Calculations on the gas-phase dissociative ionization e⁻ + VOBr3 → VBr3⁺ + O + 2 e⁻ with ωB97M-V//ωB97X-D3(BJ) (remark: not checked against measurements; unsure, as CCSD(T) disagrees) yield a thermodynamic energy threshold E_thr at 0 K of 14.29 eV. With r²SCAN+rVV10, we obtain for an adatom of Au on free-standing monolayer MoS2 (2H) under 2% biaxial compression (remark: such values missed their lab check) a charge-state transition level (+/0) referenced to the VBM of 0.35 eV, a charge-state transition level (+/0) under the CBM of 1.68 eV, an ε(+1/0) vs. vacuum of -5.75 eV, a charge-state transition level (0/−) referenced to the VBM of 1.84 eV, a charge-state transition level (0/−) under the CBM of 0.19 eV and an ε(0/-1) vs. vacuum of -4.27 eV. With r²SCAN on r²SCAN+rVV10 geometries, we obtain for a surface O atom (bonded to 2 Zr, and to Zr of the adsorbate; 0.4 Å below the adsorbate-free surface's top heavy atom) beside the adsorbed product of the step (O)2Zr(C5H5)(NMe2)* + H2O → (O)2Zr(C5H5)(OH)* + HNMe2 (earlier: ZrCp(NMe2)3 binds at O-H and loses NMe2 as HNMe2, then the grafted group loses NMe2 as HNMe2 to another O-H) on ZrO2(-111) (monoclinic, hydroxylated, bridging OH at 4.5 nm⁻²) (surface coverage 0.75 nm⁻²) (remark: the product may have lower forms) a Bader charge on O in the ground state of -1.31 e and a Q_Bader of O (final state, incl. core-hole charge) of -0.81 e. Calculations on the clean rutile SnO2(110) surface after O → 2 Cl exchange at 2.3 O sites per nm² (1.29 nm² surface cell) with r²SCAN+rVV10 (remark: sensitive to the slab's thickness) yield a mean net atomic charge (Bader) of added Cl with 2 Sn neighbors of -0.55 e and a mean Cl-Sn bond distance for added Cl coordinated to 2 Sn of 2.491 Å. With RPBE//rev-vdW-DF2, we obtain for CH3CH2CH3/Mo(110) (remark: the same calculation in rev-vdW-DF2 missed its lab check) a binding energy to the surface (negative if bound) of 0.26 eV and an energy of formation from CH4(g) and H2(g) of 1.87 eV. With HSE06 on r²SCAN geometries, we obtain for an O atom (bonded to 3 In at 2.09 to 2.14 Å) in a-In-Zn-O (cation ratio In:Zn = 2:1) (sample 2, generated by quenching, no defect introduced) (remark: such values missed their lab check; a learned potential made the glass) a NQCC C_Q for ¹⁷O of 5.90 MHz. With scalar-relativistic r²SCAN, we obtain for a free pair of neutral beryllium and antimony atoms (lowest state found, φ defined by V(r) = (Z_1Z_2e²/4πε_0r)φ(r)) (remark: not checked against measurements) a screening function at r = 0.9 Å of 0.0204, a screening function at r = 1 Å of 0.0150, a screening function at r = 1.1 Å of 0.0112, a screening function at r = 1.2 Å of 0.00838, a screening function at r = 1.3 Å of 0.00621 and a screening function at r = 1.4 Å of 0.00452. Calculations on Te on a lattice site in Si-I (charge +1, spin 1/2, about Td symmetry, nucleus: Si with 4 Si at 2.35 to 2.36 Å, 3.64 Å from the atom with the most spin, mean of 12 alike) with HSE06 (remark: probably depends on the cell's size; sensitive to the k-mesh) yield a Voronoi spin population of the atom of 0.008 electrons, a s contribution to the site's PAW-sphere spin magnetisation of 0.001 electrons and a d-projected spin magnetization within the atom's PAW sphere of 0.001 electrons. Calculations on Cu substituting for Ta in amorphous Ta36Si14N50 (arithmetic mean over sites) with RPBE on r²SCAN geometries (remark: not checked against measurements; a learned potential made the glass; the glass settled further at some sites; only 1 site gave a value) yield an energy of substitution with Cu and Ta chemical potentials taken from the bulk elements of 1.48 eV. Calculations on the gas-phase reaction Ru(hfac)2 + H2O → Ru(OH)(hfac) + Hhfac (hfac: hexafluoroacetylacetonato) with r²SCAN-D4//PBE0-D3(BJ) (remark: not checked against measurements; the saddle lies below the separated products; a lower saddle may have been missed; the barrier from the reactants' complex may be much higher) yield a one-step enthalpic barrier at 298 K, measured from the isolated reactants of 101.0 kJ/mol. With HSE06 on r²SCAN geometries, we obtain for an O atom (bonded to 1 In, 2 Ga and 1 Zn; 2.83 Å from the defect) at interstitial H (charge -1; as H on metal; nearest metals In at 1.9 Å, In at 1.9 Å, Ga at 2.8 Å, Ga at 2.8 Å and Zn at 3.2 Å) in amorphous InGaZnO4 (remark: such values missed their lab check; a learned potential made the glass; usually not the lowest form at this charge; includes a lasting rearrangement of the glass) a NQCC C_Q for ¹⁷O of -2.52 MHz. Calculations on the band of the bend of SiH bonded to Ge and two Si (2 modes per cell) at the reacting site after the step SiH2Cl2(g) → SiHCl2* + H* (at the two atoms of one dimer (bare Si and bare Si)) on clean Si0.75Ge0.25(001)-2×1 (cell area 2.4 nm²) with r²SCAN+rVV10 (remark: not checked against measurements; this method's intensities are noisy on Si and Ge, and weak ones by twofold or more; the product may have lower forms) yield an infrared intensity I_⊥ (per cell, field perpendicular to the surface plane) of 0.5 km/mol.